[r2SCAN meta-GGA] CuNiCr4Se8 (F-43m), (111) surface, ending in Cu over 4 Se: work function Φ = 5.9 eV
[r2SCAN meta-GGA] PtAlSi (F-43m), (111) surface, ending in Al over Pt: work function Φ = 4.3 eV
[r2SCAN meta-GGA] (110)-oriented cubic Au2 Ti1 Zn1 surface (No. 225), top layer Au2 Ti1 Zn1, then Au2 Ti1 Zn1: work function Φ = 4.4 eV
[r2SCAN meta-GGA] LaIrSi (P213), (110) surface, ending in La over LaIrSi: work function Φ = 2.7 eV
[r2SCAN meta-GGA] (110)-oriented orthorhombic Co1 Fe5 surface (No. 65), top layer Fe, then Fe, Fe and Co: work function Φ = 4.2 eV
[r2SCAN meta-GGA] Sr2ZrTaO6 (C2/m), (11-1) surface, ending in O over ZrTaO2: work function Φ = 1.4 eV
[r2SCAN meta-GGA] (111)-oriented cubic Mg2 Pt1 Rh1 surface (No. 225), top layer Rh, then Mg: work function Φ = 4.4 eV
[r2SCAN meta-GGA] (10-10)-oriented hexagonal Pd1 Pr1 Zn1 surface (No. 189), top layer Zn, then Pd: work function Φ = 3.8 eV
[r2SCAN meta-GGA] (100)-oriented orthorhombic As1 S2 Sc4 surface (No. 63), top layer As1 S2 Sc4, then As1 S2 Sc4: work function Φ = 3.5 eV
[r2SCAN meta-GGA] Y6Mg5Bi (Immm), (001) surface, ending in Y2Mg over Mg: work function Φ = 3.6 eV
[r2SCAN meta-GGA] (001)-oriented orthorhombic B6 Rh8 Sr3 surface (No. 69), top layer half a layer of Rh, then Sr: work function Φ = 3.1 eV
[r2SCAN meta-GGA] (001)-oriented orthorhombic Ca1 In4 Ir1 surface (No. 51), top layer Ca, then 2 In: work function Φ = 3.5 eV
[r2SCAN meta-GGA] (110)-oriented B2 YMg surface (No. 221), top layer YMg, then YMg: work function Φ = 3.6 eV
[r2SCAN meta-GGA] (100)-oriented tetragonal TaRu surface, top layer Ta, then Ru: work function Φ = 4.2 eV
[r2SCAN meta-GGA] (010)-oriented orthorhombic Al3 Pt1 V12 surface (No. 47), top layer V4Al2, then 2 V: work function Φ = 4.5 eV
[r2SCAN meta-GGA] (110)-oriented orthorhombic Ge5 Ir3 La2 surface (No. 72), top layer half a layer of La, then Ge: work function Φ = 3.5 eV
[r2SCAN meta-GGA] UReC2 (Pnma), (100) surface, ending in URe over C: work function Φ = 3.6 eV
[r2SCAN meta-GGA] (100)-oriented cubic Ni1 Ti2 surface (No. 227), top layer half a layer of Ti, then 2 Ni: work function Φ = 3.7 eV
[r2SCAN meta-GGA] IrAu4Zn5 (P4/mmm), (001) surface, ending in Au over Zn, Au, Zn and Au: work function Φ = 4.8 eV
[r2SCAN meta-GGA] DyMnB4 (Pbam), (010) surface, ending in 2 B over Dy: work function Φ = 4.3 eV
[r2SCAN meta-GGA] Sc3Ni2Si3 (Cmcm), (100) surface, ending in Sc3Ni2Si3 over Sc3Ni2Si3: work function Φ = 4.1 eV
[r2SCAN meta-GGA] (001)-oriented orthorhombic Ca4 Ga3 Zn1 surface (No. 25), top layer Ca, then Ga, Ga, Ca, Ca and Ga: work function Φ = 2.8 eV
[r2SCAN meta-GGA] (100)-oriented tetragonal Pt2 Sb2 Sr1 surface (No. 129), top layer Pt2 Sb2 Sr1, then Pt2 Sb2 Sr1: work function Φ = 4.0 eV
[r2SCAN meta-GGA] (111)-oriented cubic Laves phase NpOs2 surface, top layer Np, then Os: work function Φ = 3.5 eV
[r2SCAN meta-GGA] (001)-oriented tetragonal Au1 Ca2 Ga7 surface (No. 99), top layer Ga, then 2 Ga, Ga, Ca and Au: work function Φ = 4.6 eV
[r2SCAN meta-GGA] Sr3CaFe4O12 (Amm2), (110) surface, ending in 4 O over Sr3CaFe4O4: work function Φ = 5.7 eV
[r2SCAN meta-GGA] (021)-oriented orthorhombic Ag3 Ba1 Sr1 surface (No. 63), top layer Ag (out of BaAg), then Ba (out of BaAg) and Ag: work function Φ = 3.1 eV
[r2SCAN meta-GGA] (110)-oriented cubic B6 Co20 Mn3 surface (No. 225), top layer Co, then 4 Co: work function Φ = 4.7 eV
[r2SCAN meta-GGA] (0001)-oriented hexagonal B1 Fe4 Tm1 surface (No. 191), top layer TmFe2, then 3 Fe: work function Φ = 4.5 eV
[r2SCAN meta-GGA] (0001)-oriented δ3-MoN surface, top layer half a layer of N, then N: work function Φ = 5.9 eV [observed: MoN (phase not stated): work function 5.33 eV (capacitor top electrode material)]
[r2SCAN meta-GGA] (201)-oriented monoclinic O1 Se2 Sr1 V1 surface (No. 12), top layer Se, then SrO: work function Φ = 5.2 eV
[r2SCAN meta-GGA] (001)-oriented orthorhombic Ca3 Ga5 surface (No. 63), top layer Ca, then Ga: work function Φ = 3.0 eV